Simulation summary

amorphous In-Ga-Zn-O (In:Ga:Zn = 3:1:1), O atom (bonded to 2 In and 2 Zn at 2.01 to 2.15 Å), defect-free, quenched sample 2 / LAK on r²SCAN geometries (remark: such values missed their lab check; a learned potential made the glass) / C_Q(¹⁷O) 2.28 MHz
a-InGaZnO4 (low density, 4.75 g/cc), O atom (bonded to 1 In, 1 Ga and 2 Zn at 1.89 to 2.13 Å), defect-free, quenched sample 1 / HSE06 on r²SCAN geometries (remark: such values missed their lab check; a learned potential made the glass) / C_Q(¹⁷O) 3.21 MHz
amorphous oxide of In and Ga in the atomic ratio 1:1, O atom (bonded to 2 In and 1 Ga; 3.20 Å from the defect) at an O vacancy (charge 0; the missing O was bonded to 1 In and 3 Ga; nearest metals In at 1.5 Å, Ga at 1.6 Å, Ga at 2.7 Å, Ga at 2.7 Å and Ga at 3.1 Å) / r2SCAN meta-GGA (remark: such values missed their lab check; a learned potential made the glass; includes a lasting rearrangement of the glass) / C_Q(¹⁷O) 6.10 MHz / quadrupolar asymmetry parameter η_Q 0.55
amorphous In-Ga-Zn-O (In:Ga:Zn = 5:1:6), O atom (bonded to 2 In and 1 Zn; 3.87 Å from the defect) at an O vacancy holding one H (charge -1; as H on metal; the missing O was bonded to 1 In, 1 Ga and 1 Zn; nearest metals In at 1.7 Å, In at 2.0 Å, In at 2.3 Å, Zn at 2.3 Å and Zn at 3.7 Å) / LAK on r²SCAN geometries (remark: such values missed their lab check; a learned potential made the glass; the structure isn't a minimum in HSE06; metals trap two of the electrons, and in HSE06 such forms are almost never as stable as charge +1) / C_Q(¹⁷O) 5.01 MHz
amorphous In-Ga-Zn-O (In:Ga:Zn = 3:1:2), O atom (bonded to 2 In and 2 Ga; 2.99 Å from the defect) at interstitial H (charge -1; as H on metal; nearest metals Zn at 1.6 Å, In at 2.1 Å, Zn at 2.6 Å, Zn at 2.7 Å and Zn at 3.1 Å) / LAK on r²SCAN geometries (remark: such values missed their lab check; a learned potential made the glass; usually not the lowest form at this charge) / C_Q(¹⁷O) 2.97 MHz
amorphous In-Zn oxide (In:Zn = 1:2), O atom (bonded to 4 Zn; to 3 Zn without the defect; 3.60 Å from the defect) at interstitial H (charge +1; as a hydroxyl; nearest metals Zn at 2.5 Å, Zn at 2.5 Å, In at 2.7 Å, In at 2.9 Å and Zn at 3.1 Å) / HSE06 on r²SCAN geometries (remark: such values missed their lab check; a learned potential made the glass; includes a lasting rearrangement of the glass) / C_Q(¹⁷O) -2.59 MHz
amorphous In2O3, O atom (bonded to 4 In; 2.87 Å from the defect) at an O vacancy holding one H (charge +1; as H on metal; the missing O was bonded to 3 In; nearest metals In at 1.6 Å, In at 2.2 Å, In at 2.4 Å, In at 3.1 Å and In at 3.8 Å) / r2SCAN meta-GGA (remark: such values missed their lab check; a learned potential made the glass; includes a lasting rearrangement of the glass) / C_Q(¹⁷O) 1.03 MHz / quadrupolar asymmetry parameter η_Q 0.43
Ga2O3 in the amorphous phase, O atom (bonded to 4 Ga; 3.62 Å from the defect) at interstitial H (charge -1; as H on metal; nearest metals Ga at 1.6 Å, Ga at 2.8 Å, Ga at 2.9 Å, Ga at 3.0 Å and Ga at 3.2 Å) / HSE06 on r²SCAN geometries (remark: such values missed their lab check; a learned potential made the glass; usually not the lowest form at this charge) / C_Q(¹⁷O) -2.55 MHz
amorphous oxide of In and Zn in the atomic ratio 1:3, O atom (bonded to 4 Zn; 3.54 Å from the defect) at an O vacancy holding one H (charge +1; as H on metal; the missing O was bonded to 1 In and 3 Zn; nearest metals In at 1.9 Å, Zn at 2.0 Å, Zn at 2.0 Å, Zn at 2.3 Å and Zn at 3.4 Å) / HSE06 on r²SCAN geometries (remark: such values missed their lab check; a learned potential made the glass; includes a lasting rearrangement of the glass; the sign means little, as η is near 1) / C_Q(¹⁷O) 3.43 MHz
amorphous In-Ga-Zn-O (In:Ga:Zn = 1:2:1), O atom (bonded to 3 Ga at 1.83 to 1.88 Å), defect-free, quenched sample 1 / r2SCAN meta-GGA (remark: such values missed their lab check; a learned potential made the glass) / C_Q(¹⁷O) 5.31 MHz / quadrupolar asymmetry parameter η_Q 0.50
amorphous In-Ga-Zn oxide (In:Ga:Zn = 1:1:2), O atom (bonded to 1 Ga and 2 Zn; to 2 Ga and 1 Zn without the defect; 3.53 Å from the defect) at an O vacancy (charge 0; the missing O was bonded to 2 Ga and 1 Zn; nearest metals Ga at 1.4 Å, Ga at 1.4 Å, Zn at 2.1 Å, In at 3.1 Å and Zn at 3.2 Å) / LAK on r²SCAN geometries (remark: such values missed their lab check; a learned potential made the glass) / C_Q(¹⁷O) -3.92 MHz
amorphous In-Ga-Zn-O (In:Ga:Zn = 2:1:1), O atom (bonded to 2 In, 1 Ga and 1 Zn at 1.91 to 2.53 Å), defect-free, quenched sample 1 / HSE06 on r²SCAN geometries (remark: such values missed their lab check; a learned potential made the glass) / C_Q(¹⁷O) 4.60 MHz
amorphous In-Ga-Zn oxide (In:Ga:Zn = 1:3:2), O atom (bonded to 1 In and 2 Ga; 2.78 Å from the defect) at an O vacancy holding one H (charge -1; as H on metal; the missing O was bonded to 1 In, 1 Ga and 2 Zn; nearest metals Ga at 1.5 Å, Zn at 1.9 Å, Zn at 2.6 Å, In at 2.7 Å and Ga at 3.6 Å) / HSE06 on r²SCAN geometries (remark: such values missed their lab check; a learned potential made the glass; it may ionize in a larger cell; metals trap two of the electrons, and in HSE06 such forms are almost never as stable as charge +1) / C_Q(¹⁷O) 5.75 MHz
amorphous In-Ga-Zn-O (In:Ga:Zn = 2:1:3), O atom (bonded to 1 In, 1 Ga and 1 Zn at 1.87 to 2.03 Å), defect-free, quenched sample 2 / r²SCAN with semicore states (remark: such values missed their lab check; a learned potential made the glass) / C_Q(¹⁷O) 5.21 MHz